First-principles data

NiSiS₃ (C2/m, monoclinic) / rVV10 / electron effective mass m* 0.62 m_e
wurtzite-derived Zn₂PN₃, +2% biaxial strain in the (010) plane, other dimensions held / DFT (r2SCAN) / static dielectric constant 11.4